scalar-relativistic r2SCAN gives an isolated system of one neutral neon atom and one neutral phosphorus atom (lowest electronic state found, spin-unrestricted) a ⟨S²⟩(R = 0.35 Å) of 0.75, a ⟨S²⟩(R = 0.4 Å) of 0.75, a ⟨S²⟩(R = 0.45 Å) of 0.75, a ⟨S²⟩(R = 0.5 Å) of 0.75, a ⟨S²⟩(R = 0.6 Å) of 0.77 and a ⟨S²⟩(R = 0.7 Å) of 0.76.

ωB97M-V/SMD//B3LYP-D4 predicts that TS2 (Ge–Si bond cleavage, SiGe model cluster Ge(SiH₃)(OH)₂-SiH₃, aqueous F⁻ etchant) (6 further explicit waters, etchant at 1 mol/L, direct path with no adduct; at this point: H transfer) has an IAO partial charge of the central Ge of 1.34 e and an IAO charge on the leaving Si of -0.08 e.

r2SCAN+rVV10 predicts that Sr₃Ti₂O₇ in the Ruddlesden-Popper structure ((001) film at +1% biaxial strain, space group I4/mmm) (remark: not checked against measurements) has an energy of the strained cell relative to the stress-free cell of 30.0 meV per formula unit and an avg. in-plane stress (tensile +, compressive −) of 3.1 GPa.

RPBE gives La2O3 (P-3m1) (A-type structure, in shear on (11-20) along [0001], other stresses relaxed) (remark: the indices depend on the axes' setting, which may be turned 180° about c from the usual one) a true shear stress τ at γ = 42% of 5.79 GPa, a true shear stress τ at γ = 45.5% of 5.91 GPa and a true shear stress τ at γ = 46.4% of 5.90 GPa.